Simulation summary

rev-vdW-DF2 run on α-cristobalite SiO2(101) surface with 4.9 single silanol groups per nm², band of the Si-O stretch of OH bonded to Si (mixed with the motion of the slab's own bonds; bend of OH bonded to Si; 2 modes per cell) at the reacting site before the step O-SiMe3* + GaMe3 → O-GaMe2* + SiMe4 (earlier: SiMe3(NMe2) binds at O-H and loses NMe2 as HNMe2), simulation cell of 1.6 nm² finished: average length of the bonds undergoing the stretching vibration = 1.638 Å